DFT results

- Zn₂SnSiAsP₃ [No. 1]: DFT-HSE06 mean nearest-neighbour (NN) distance of phosphorus for a coordination number of 4 2.393 Å
- SrZrP2O8 [C2/m]: DFT-r2SCAN mean nearest-neighbour (NN) distance of phosphorus for a coordination number of 4 1.538 Å
- ordered GaAs₀.₇₅P₀.₂₅ [No. 38]: DFT-HSE06 mean nearest-neighbour (NN) distance of phosphorus for a coordination number of 4 2.399 Å
- In₄NP₂As [No. 8]: DFT-r2SCAN mean nearest-neighbour (NN) distance of phosphorus for a coordination number of 4 2.554 Å